Calculations on the H interstitial complexed with a Ge dopant on an Y site in cubic Y2O3 (charge state +2, C1 symmetry) with PBEsol at r2SCAN's lattice yield a d(H–O) at the defect of 1.010 Å and a H···O distance from the defect H atom to the nearest acceptor it points toward of 1.713 Å.